* HfTaSe$_3$Te [Pm]: r2SCAN density of electronic states g(E) within roughly 0.4 eV on either side of the Fermi level 0.398 states/eV per atom
* ordered Sr$_{0.25}$Ca$_{0.75}$Mg$_2$ [P3m1]: PBEsol lattice parameter along the a axis 6.250 Å, lattice parameter c 10.04 Å
* Cu$_3$Ni$_3$Se$_5$S [P3m1]: PBE (remark: doubtful: it includes the strain energy of another functional's geometry) ΔE$_{mix}$ vs. P3m1 CuNiS$_2$ and P3m1 CuNiSe$_2$ -0.495 meV atom⁻¹
* PtNi$_3$Si$_4$ [P4mm], Co incorporated on the Ni sublattice (CoNi) (site 2 of 3), 8.33% Co doping: SCAN density of electronic states g(E) within roughly 0.4 eV on either side of the Fermi level 0.234 states/eV per atom
* InB$_2$Al$_3$N$_6$ [P1]: PET-OMat-S (machine-learned potential) elastic Debye temperature θ$_D$ 745.1 K
* 2H-WTe$_2$ [P6$_3$/mmc], two-dimensional (2D) nanosheet, 2-layer: SCAN ionization energy 4.73 eV
* MoSiC$_2$ [P6$_3$mc], neutral H interstitial (H$_{\mathrm{i}}$), 32-atom supercell: PBE maximum host-atom displacement 0.054 Å
* WSSe [P$\bar{3}$m1], two-dimensional (2D) nanosheet, 3-layer: r²SCAN+D3(BJ) energy of cleavage 0.48 J m⁻²